First-principles data

HfZnGe₂ (P4/nmm, No. 129) by r2SCAN -> volume-normalised absorption cross-section of a small spherical particle in water over 400–700 nm 10 μm²/μm³, volume-normalised absorption cross-section of a small spherical particle in water over 700–1350 nm 4.1 μm²/μm³
PdPtSn₂ (P2₁/m, No. 11) by r2SCAN -> volume-normalised absorption cross-section of a small spherical particle in water over 400–700 nm 16 μm²/μm³, volume-normalised absorption cross-section of a small spherical particle in water over 700–1350 nm 3.9 μm²/μm³
Au₂AgSn (Fm-3m, No. 225) by r2SCAN -> volume-normalised absorption cross-section of a small spherical particle in water over 400–700 nm 8.9 μm²/μm³, volume-normalised absorption cross-section of a small spherical particle in water over 700–1350 nm 2.7 μm²/μm³
VCu3Zn2 (P4/mmm) by r2SCAN -> volume-normalised absorption cross-section of a small spherical particle in water over 400–700 nm 16 μm²/μm³, volume-normalised absorption cross-section of a small spherical particle in water over 700–1350 nm 4.3 μm²/μm³
Ca₅Sn₂ (Cccm, No. 66) by r2SCAN -> volume-normalised absorption cross-section of a small spherical particle in water over 400–700 nm 16 μm²/μm³, volume-normalised absorption cross-section of a small spherical particle in water over 700–1350 nm 3.1 μm²/μm³
Sc₅Ni₆Al (Immm, No. 71) by r2SCAN -> volume-normalised absorption cross-section of a small spherical particle in water over 400–700 nm 19 μm²/μm³, volume-normalised absorption cross-section of a small spherical particle in water over 700–1350 nm 9.1 μm²/μm³
Ba2Au2BiSb (P-6m2) by r²SCAN+rVV10 -> volume-normalised absorption cross-section of a small spherical particle in water over 400–700 nm 15 μm²/μm³, volume-normalised absorption cross-section of a small spherical particle in water over 700–1350 nm 2.3 μm²/μm³
FeRh4Zn2In (P4/mmm) by r2SCAN -> volume-normalised absorption cross-section of a small spherical particle in water over 400–700 nm 13 μm²/μm³, volume-normalised absorption cross-section of a small spherical particle in water over 700–1350 nm 5.0 μm²/μm³
HfFeAl (Imma) by r2SCAN -> volume-normalised absorption cross-section of a small spherical particle in water over 400–700 nm 16 μm²/μm³, volume-normalised absorption cross-section of a small spherical particle in water over 700–1350 nm 5.2 μm²/μm³
Sr2PdAu3Sb4 (P-4m2) by r²SCAN+rVV10 -> volume-normalised absorption cross-section of a small spherical particle in water over 400–700 nm 17 μm²/μm³, volume-normalised absorption cross-section of a small spherical particle in water over 700–1350 nm 7.9 μm²/μm³
ZrNi₅P₂ (Immm, No. 71) by r2SCAN -> volume-normalised absorption cross-section of a small spherical particle in water over 400–700 nm 17 μm²/μm³, volume-normalised absorption cross-section of a small spherical particle in water over 700–1350 nm 5.9 μm²/μm³
Cu2AuSiS4 (I-42m) by r2SCAN -> volume-normalised absorption cross-section of a small spherical particle in water over 400–700 nm 2.6 μm²/μm³, volume-normalised absorption cross-section of a small spherical particle in water over 700–1350 nm 15 μm²/μm³